ordered In₀.₂Ga₀.₈P(112̄0) surface in #160, 7.8 Å film by DFT (LDA) (remark: doubtful: it includes the strain energy of another functional's geometry) => surface formation energy 0.89 J m⁻²
AgIn2SbTe2 in Cmc21, (100) surface, 13.7 Å film by DFT-r2SCAN => surface formation energy 0.23 J m⁻²
ordered In₀.₈Al₀.₂As(100) surface in #82, 19.0 Å film by DFT-PBEsol => surface formation energy 0.81 J m⁻²
Cu₇Al(112̄0) surface in #166, 6.4 Å film by DFT (LDA) (remark: doubtful: it includes the strain energy of another functional's geometry) => surface formation energy 1.76 J m⁻²
IrCo in I41/amd, (001) surface, 9.3 Å film by DFT-PBEsol (remark: doubtful) => surface formation energy 3.39 J m⁻²
CrPd₄(110) surface in #87, 12.9 Å film by MACE-MPA-0 (machine-learned potential) (remark: not the ground state) => surface formation energy 1.72 J m⁻²
TiPd₃(100) surface in #139, 5.8 Å film by DFT-r2SCAN => surface formation energy 2.05 J m⁻²
BaIrIn₂(001) surface in #63, 8.1 Å film by DFT-HSE06 (remark: doubtful: it includes the strain energy of another functional's geometry) => surface formation energy 0.78 J m⁻²
PdNiIn3 in P-3m1, (10-10) surface, 15.4 Å film by DFT-HSE06 (remark: doubtful: it includes the strain energy of another functional's geometry) => surface formation energy 1.25 J m⁻²
CaCuBi in Pnma, (010) surface, 4.6 Å film by DFT-PBEsol => surface formation energy 0.77 J m⁻²
Mg₂CdHgSe₄(112̄0) surface in #156, 8.6 Å film by N12 (remark: doubtful: it includes the strain energy of another functional's geometry) => surface formation energy 0.24 J m⁻²
SrPd₂Ga(101̄0) surface in #194, 3.8 Å film by DFT-r2SCAN => surface formation energy 1.28 J m⁻²
K₂TlBr₃(010) surface in #71, 16.3 Å film by DFT-HSE06 => surface formation energy 0.09 J m⁻²
In₃Te₂(112̄0) surface in #166, 6.5 Å film by HISS (remark: doubtful: it includes the strain energy of another functional's geometry) => surface formation energy 0.26 J m⁻²
YTi2Al4 in I4/mmm, (100) surface, 6.8 Å film by DFT-HSE06 (remark: doubtful: it includes the strain energy of another functional's geometry) => surface formation energy 1.83 J m⁻²
Zr₂N(101) surface in #141, 8.1 Å film by WC (remark: doubtful: it includes the strain energy of another functional's geometry) => surface formation energy 2.29 J m⁻²
Hf₄NbZn₅(101) surface in #123, 9.8 Å film by BEEF-vdW (remark: doubtful: it includes the strain energy of another functional's geometry) => surface formation energy 1.87 J m⁻²
HfTa2Nb2 in R-3m, (0001) surface, 9.5 Å film by r2SCAN+SOC (remark: doubtful: it includes the strain energy of another functional's geometry) => surface formation energy 2.75 J m⁻²
Rh₅Cu(110) surface in #123, 7.6 Å film by DFT-PBEsol => surface formation energy 2.72 J m⁻²
LaPtInGa₂(100) surface in #129, 6.6 Å film by DFT-r2SCAN => surface formation energy 1.06 J m⁻²
ZrTi6Ge4 in R-3m, (0001) surface, 21.1 Å film by PET-OMat-S (machine-learned potential) => surface formation energy 1.67 J m⁻²
baddeleyite-type HfO₂(110) surface, 3.6 Å film by DFT (LDA) (remark: doubtful: it includes the strain energy of another functional's geometry) => surface formation energy 1.41 J m⁻²
Ti₂Nb₂CN₃(110) surface in #123, 6.5 Å film by MACE-MPA-0 (machine-learned potential) => surface formation energy 1.31 J m⁻²
Ni3Sn4 in R-3m, (0001) surface, 8.7 Å film by BEEF-vdW (remark: doubtful: it includes the strain energy of another functional's geometry) => surface formation energy 0.71 J m⁻²
MnAl₃(100) surface in #136, 12.4 Å film by PET-OMat-S (machine-learned potential) => surface formation energy 1.64 J m⁻²
K₂NaSbO₄(100) surface in #82, 12.2 Å film by DFT-HSE06 (remark: doubtful: it includes the strain energy of another functional's geometry) => surface formation energy 0.30 J m⁻²
ZrPtGa2 in Pnma, (001) surface, 9.8 Å film by HSE12 (remark: doubtful: it includes the strain energy of another functional's geometry) => surface formation energy 2.06 J m⁻²
ZrPdAg(112̄0) surface in #194, 9.4 Å film by PET-OMAD-S (machine-learned potential) => surface formation energy 1.37 J m⁻²
MgNiSn₂(100) surface in #65, 9.2 Å film by DFT-r2SCAN => surface formation energy 0.86 J m⁻²
ScAlGe(100) surface in #12, 16.4 Å film by DFT-r2SCAN => surface formation energy 1.02 J m⁻²
VCr₂(001) surface in #139, 8.6 Å film by DFT-r2SCAN (remark: doubtful) => surface formation energy 2.70 J m⁻²
Rb2CdCl2Br2 in I4/mmm, (100) surface, 10.4 Å film by BEEF-vdW (remark: doubtful: it includes the strain energy of another functional's geometry) => surface formation energy 0.21 J m⁻²